DFT results

tetragonal Cs₂F₅NaNbO (I4mm, no. 107) (uniaxial strain ε = -1% along [110]) was studied in LDA, where its near-Fermi-level density of states (DOS, window half-width ≈ 0.2 eV) equals 0.542 states/eV per atom.
PtSe2 (R-3m) was studied in LDA, where its near-Fermi-level density of states (DOS, window half-width ≈ 0.2 eV) equals 0.092 states/eV per atom.
Within PBEsol+SOC, trigonal HfS₂Se₂Te₂W₂ (P3m1, no. 156) is found to have a near-Fermi-level density of states (DOS, window half-width ≈ 0.2 eV) of 0.358 states/eV per atom.
Within HISS+SOC, cubic MgN₄Sn₃ (Pm3̄m, no. 221) is found to have a near-Fermi-level density of states (DOS, window half-width ≈ 0.2 eV) of 0.166 states/eV per atom, a Voigt–Reuss–Hill shear modulus of 100.6 GPa, a Young's modulus (Voigt–Reuss–Hill average) of 255.9 GPa, a C11 of 298.4 GPa, a C12 of 131.8 GPa and a C44 of 114.1 GPa.
Within PBEsol, hexagonal MoP (P6₃/mmc, no. 194) (+2% equibiaxial strain in (0001), other strain components zero) is found to have a near-Fermi-level density of states (DOS, window half-width ≈ 0.2 eV) of 0.432 states/eV per atom, a mean Fermi speed of 5.831 10⁵ m/s, a strain energy of 15.73 meV/atom and a half-trace of the in-plane stress tensor (compression negative) of 8.776 GPa.
Within r2SCAN, β-Ge₂Mo (uniaxial strain ε = -1.5% along [100]) is found to have a near-Fermi-level density of states (DOS, window half-width ≈ 0.2 eV) of 0.175 states/eV per atom, a mean Fermi speed of 4.181 10⁵ m/s, a strain energy of 3.457 meV/atom and a stress along the uniaxial loading direction (positive for tension) of -4.552 GPa.
Within TM, trigonal Mn₂PRh₃ (P3̄m1, no. 164) is found to have a near-Fermi-level density of states (DOS, window half-width ≈ 0.2 eV) of 0.543 states/eV per atom, a spin polarisation of the electronic states near the Fermi level of 9.13 % and a max. atomic spin moment m_s of 3.731 Bohr magnetons.
Within LDA, Ti3Cr2 (R-3m) is found to have a near-Fermi-level density of states (DOS, window half-width ≈ 0.2 eV) of 1.015 states/eV per atom.
tetragonal CoNiPt₂W₂ (P4mm, no. 99) was studied in MGGAC, where its near-Fermi-level density of states (DOS, window half-width ≈ 0.2 eV) equals 0.614 states/eV per atom, its spin polarisation of the electronic states near the Fermi level equals -10.38 % and its max. atomic spin moment m_s equals 2.009 Bohr magnetons.
Within MS-B86bl, hexagonal PbPd₂ (P6₃/mmc, no. 194) (-2% equibiaxial strain in (0001)) (remark: doubtful: the average over energy may be far from the value at the Fermi level itself, and can even change the other way) is found to have a near-Fermi-level density of states (DOS, window half-width ≈ 0.2 eV) of 0.496 states/eV per atom.
Within r2SCAN, tetragonal PPd₂SnSr (I4mm, no. 107) (+2.4% equibiaxial strain in (001)) is found to have a near-Fermi-level density of states (DOS, window half-width ≈ 0.2 eV) of 0.389 states/eV per atom, a strain energy of 7.439 meV/atom and a half-trace of the in-plane stress tensor (compression negative) of 2.479 GPa.
cubic AlNi (P2₁3, no. 198) was studied in HSE06, where its near-Fermi-level density of states (DOS, window half-width ≈ 0.2 eV) equals 0.243 states/eV per atom.
rhombohedral GeLi₃Mg₄ (R3̄m, no. 166) was studied in HSE06, where its near-Fermi-level density of states (DOS, window half-width ≈ 0.2 eV) equals 0.272 states/eV per atom.
Within LDA, cubic Cr₇Ge (Pm3̄, no. 200) is found to have a near-Fermi-level density of states (DOS, window half-width ≈ 0.2 eV) of 0.984 states/eV per atom.
tetragonal Cu₂PtSc₂ (I4/mmm, no. 139) (-2.4% uniaxial deformation along [110], cell otherwise fixed) was studied in PBEsol, where its near-Fermi-level density of states (DOS, window half-width ≈ 0.2 eV) equals 0.375 states/eV per atom, its strain energy equals 6.934 meV/atom and its stress along the uniaxial loading direction (positive for tension) equals -6.080 GPa.
Within WC, tetragonal Al₈Cu (I4/mmm, no. 139) (+2% equibiaxial strain in (001), other strain components zero) is found to have a near-Fermi-level density of states (DOS, window half-width ≈ 0.2 eV) of 0.343 states/eV per atom.
Within WC, Pd8Mn (I4/mmm) is found to have a near-Fermi-level density of states (DOS, window half-width ≈ 0.2 eV) of 1.373 states/eV per atom, a spin polarisation of the electronic states near the Fermi level of 12.56 % and a max. atomic spin moment m_s of 3.811 Bohr magnetons.
Within PBEsol, trigonal AuPb₂Pt (P3̄m1, no. 164) is found to have a near-Fermi-level density of states (DOS, window half-width ≈ 0.2 eV) of 0.440 states/eV per atom and a mean Fermi speed of 8.566 10⁵ m/s.
orthorhombic O₆Pt₃Tc (Cmmm, no. 65) (+3% equibiaxial strain in (010), other strain components zero) was studied in PBEsol, where its near-Fermi-level density of states (DOS, window half-width ≈ 0.2 eV) equals 0.483 states/eV per atom, its strain energy equals 32.24 meV/atom and its half-trace of the in-plane stress tensor (compression negative) equals 14.41 GPa.
Zr4Ti2NbBi (Amm2) was studied in r2SCAN, where its near-Fermi-level density of states (DOS, window half-width ≈ 0.2 eV) equals 1.046 states/eV per atom.
hexagonal Ge₂Nb₃SiTi₃ (P6̄2m, no. 189) was studied in LDA, where its near-Fermi-level density of states (DOS, window half-width ≈ 0.2 eV) equals 0.806 states/eV per atom.
Within PBEsol+SOC, tetragonal CoInTaTi (P4mm, no. 99) is found to have a near-Fermi-level density of states (DOS, window half-width ≈ 0.2 eV) of 0.765 states/eV per atom, a max. atomic spin moment m_s of 0.590 Bohr magnetons and a maximum absolute site-resolved orbital moment m_orb of 0.036 Bohr magnetons.
Within optB88-vdW, monoclinic Cl₂HfI₄Zr (C2, no. 5) (+2% equibiaxial strain in (001)) (remark: doubtful) is found to have a near-Fermi-level density of states (DOS, window half-width ≈ 0.2 eV) of 0.499 states/eV per atom.
Sr2AuGa (Amm2) was studied in r2SCAN+SOC, where its near-Fermi-level density of states (DOS, window half-width ≈ 0.2 eV) equals 0.761 states/eV per atom and its mean Fermi speed equals 3.790 10⁵ m/s.